First-principles data

MgAg3, (0001) surface slab, thickness ~7 Å, Zn replacing the outermost Ag atoms by HSE06 => calculated Eg 0.0 eV
rocksalt CdTe (space group Fm-3m) by PBEsol => Poisson's ratio from the Hill-averaged bulk and shear moduli 0.329, longitudinal wave velocity of the polycrystalline aggregate 3.421 km/s, S-wave velocity of the polycrystalline material 1.727 km/s, elastic-constant Debye temperature TD 192.0 K; vs experiment: CdTe (sphalerite, F-43m): Debye temperature = 163 K (0 K); CdTe (zincblende, F-43m): Poisson's ratio = 0.41, longitudinal speed of sound = 3.4 km/s (300 K), transverse speed of sound = 1.7 km/s (300 K)